First-principles data

ωB97X-D3(BJ) gives gaseous WCl5(NEt2) (name: pentachloro(diethylamido)tungsten) a vibrational zero-point energy of 4.031 eV.
DFT (r2SCAN) predicts that an O atom (bonded to 2 Ga; 2.71 Å from the defect) at an O vacancy with one H 2.8 Å away (charge -1; as H on metal; the missing O was bonded to 2 Ga and 1 Zn; the metals nearest to the vacant site are Ga at 1.5 Å, Ga at 1.5 Å, Zn at 2.6 Å, Ga at 3.5 Å and Zn at 3.5 Å) in amorphous Ga-Zn-O with Ga:Zn = 2:1 (remark: not checked against measurements; a learned potential made the glass; metals trap two of the electrons; without the cell's charged background, about 0.2 eV higher per unit of positive charge; with the core hole its sign may differ) has an initial-state O 1s core-level binding energy shift relative to the O average in the defect-free film of -1.13 eV and an initial-state O 1s core-level shift (CLS) from the same atom's binding energy in the pristine structure of -0.47 eV.
B2GP-PLYP-D3(BJ)//ωB97X-D3(BJ) gives the gas-phase dissociative electron attachment e⁻ + As(NEtMe)2(OH) → As(NEtMe)2⁻ + OH (remark: not checked against measurements) a thermochemical threshold at 0 K of 2.84 eV.
hybrid DFT (HSE06) gives K_B in Al₇BN₈ (Cm) (an ordered alloy) (remark: the host's gap may be too narrow) a transition level ε(+/3+) measured from the VBM of 0.44 eV, a transition level ε(+/3+) measured down from the CBM of 4.61 eV, a transition level ε(0/+) measured from the VBM of 0.75 eV, a transition level ε(0/+) measured down from the CBM of 4.29 eV, a transition level ε(−/0) measured from the VBM of 1.12 eV and a transition level ε(−/0) measured down from the CBM of 3.93 eV.
harmonic transition-state theory on r2SCAN+rVV10//rev-vdW-DF2 predicts that Rh(acac)3* -> Rh(CH₃C(O)CHC(CH₂)O)(acac)2* + H* on Rh(211), CO precoverage 5.6 per nm² (1.78 nm² cell, acac: acetylacetonate) (remark: the same calculation in rev-vdW-DF2 missed its lab check on clean surfaces' barriers; any barrier to entering the layer is left out; the slab's lower magnetic state isn't used; may be too fast, as any rise to the separated fragments isn't counted) has a log10 of the reactive uptake coefficient at 300 °C, excluding site blocking by the layer of 0.0.
transition-state theory on rev-vdW-DF2 with r2SCAN+rVV10's prefactor gives a single Sb adatom on bare Si(100), with buckled dimers (p(2×2)) (remark: the same calculation in r2SCAN+rVV10 missed its lab check on barriers; the search for paths was incomplete; the adatom is metastable, as it's lower once it enters or rearranges the surface; probably depends on the cell's size) a jump rate per path in the next-easiest direction after the easiest at 25 °C of 0.0037 s⁻¹, a jump rate per path in the next-easiest direction after the easiest at 100 °C of 3.1 s⁻¹, a jump rate per path in the next-easiest direction after the easiest at 250 °C of 6500 s⁻¹ and a jump rate per path in the next-easiest direction after the easiest at 400 °C of 450000 s⁻¹.
DD-PBE0 on HSE06 geometries predicts that B on C's site next to N on C's site in 3C-SiC (F-43m) (3C polytype, charge +1, spin 1/2, about Cs symmetry, nucleus: Si with 3 C at 1.89 Å and 1 B at 1.94 Å, 1.94 Å from the atom with the most spin) (remark: the isotropic part lacks core polarization) has an isotropic HFCC of ²⁹Si of 18.3 MHz and a b(²⁹Si) (A∥ = a + 2b) of 0.46 MHz.
r2SCAN+rVV10 on rev-vdW-DF2 geometries gives an ordered monolayer of the phosphonic acid C4H11O3P (R-PO(OH)2 → RPO3H* + ½ H2, R = butyl) on Ta-terminated (0001) face of θ-TaN (3.36 molecules per nm², 1 per cell) (remark: not checked against measurements) a bare-substrate work function of 5.24 eV.
optB88-vdW//rev-vdW-DF2 gives the reaction Ru(Me-amd)2(CO)2* → Ru(Me-amd)(CO)2* + Me-amd* on Ru(10-15) precovered with 11.8 H per nm² (1.69 nm² cell, Me-amd: N,N'-dimethylacetamidinate) (remark: the same calculation in rev-vdW-DF2 missed its lab check on clean surfaces' barriers; an adsorbed state may be short-lived; the barrier may be far too high, as the path may not begin at the reactant's lowest pose; the saddle has no imaginary mode on a rigid slab) a barrier height from the adsorbed reactant to the transition state of 0.49 eV.
ωB97X-D3(BJ) predicts that the transition state of the gas-phase ligand exchange Ru(acac)2(CO)2 + SiH(CH3)3 → RuH(acac)(CO)2 + Si(CH3)3(OC(CH3)(CHC(CH3)(O))) (singlet path; acac: acetylacetonate) has a bond-breaking Ru···O distance of 2.09 Å, a MBO of the breaking Ru–O bond of 0.32, a bond-breaking Si···H distance of 1.70 Å, a MBO of the breaking Si–H bond of 0.39, a length of the developing ruthenium–hydrogen bond of 1.65 Å and a Mayer bond order of the developing ruthenium–hydrogen bond of 0.54.
r2SCAN+rVV10 predicts that an isolated Mo adatom on Al(111) whose top layer contains Pd at a fraction of 1/4 (remark: the adatom is partly embedded, or the surface buckles under it; functionals disagree on its spin; the added element's arrangement is assumed) has a d_min(adatom–Al) at the lowest-energy adsorption site of 2.54 Å, a Δz from the clean surface's topmost atom, at the most stable binding site of 1.10 Å and an adatom local spin magnetic moment, magnitude, by Hirshfeld analysis at the energetically most favourable site of 1.85 μ_B.
DD-PBE0 on HSE06 geometries gives Ir_Hf in m-HfO₂ (charge -2, spin 1/2, about C1 symmetry, nucleus: O with 3 Hf at 2.04 to 2.13 Å, 3.03 Å from the atom with the most spin) (remark: this charge is never the stable one; the sign means little, as η is near 1) a ¹⁷O NQCC of 0.71 MHz.
G0W0@ωB97X-D3(BJ)//ωB97X-D3(BJ) gives gaseous Ta(OMe)4 (name: tetramethoxotantalum) (remark: not checked against measurements) an IE of occupied level 1, numbered from the top with degenerate levels merged of 6.5 eV, an IE of occupied level 2, numbered from the top with degenerate levels merged of 9.9 eV, an IE of occupied level 3, numbered from the top with degenerate levels merged of 10.5 eV, an IE of occupied level 4, numbered from the top with degenerate levels merged of 10.6 eV, an IE of occupied level 5, numbered from the top with degenerate levels merged of 11.3 eV and an IE of occupied level 6, numbered from the top with degenerate levels merged of 11.7 eV.
ωB97X-D3(BJ) predicts that the product complex of the gas-phase ligand exchange Ti(CH3)Cl3 + Al(N(CH3)2)3 → Ti(N(CH3)2)(CH3)Cl2 + Al(N(CH3)2)2Cl (singlet) has an interatomic distance R(Ti-Cl) for the bond cleaved during the reaction of 3.89 Å, a Mayer bond order of the reaction's scissile Ti–Cl bond of 0.00, an interatomic distance R(Al-N) for the bond cleaved during the reaction of 1.92 Å, a Mayer bond order of the reaction's scissile Al–N bond of 0.62, a r_Ti–N (bond formed during the reaction) of 2.14 Å and a Mayer bond order of the new Ti–N bond made by the reaction of 0.61.
PBEsol on HSE06 geometries gives Ca on Ga's site next to interstitial Li in β-Ga2O3 (C2/m) (charge +1, spin 1/2, on the Ga site with 6 O at a mean 2.00 Å, about C1 symmetry, nucleus: Li with 4 O at 1.74 to 2.26 Å and 3 Ga at 2.34 to 2.54 Å, part of the defect, 5.21 Å from the atom with the most spin) a contact hyperfine coupling to the lithium-7 nucleus of -0.02 MHz, an anisotropic ⁷Li hyperfine constant b (A∥ = a + 2b) of 0.15 MHz, a ⁷Li quadrupolar coupling constant CQ of -0.43 MHz and an atomic spin population (Voronoi partitioning) of 0.000 electrons.
r2SCAN+rVV10 gives a gain peak (mostly the O-H stretch of hydrogen-bonded OH bonded to Si; the lower in wavenumber of 2 such) in the infrared difference spectrum (after less before, reacting groups only, field normal to the surface, 20 cm-1 line width) of the step O-Hf(C5H5)(NMe2)2* → O-HfH(C5H5)(NMe2)* + MeN=CH2 (earlier: HfCp(NMe2)3 binds at O-H and loses NMe2 as HNMe2) on α-cristobalite SiO₂(101) with a single-silanol density of 4.9 nm⁻² (1.6 nm² cell) (remark: such values missed their lab check in r2SCAN+rVV10; the product may have lower forms) a harmonic vibrational wavenumber ν̃ of 3459 cm-1.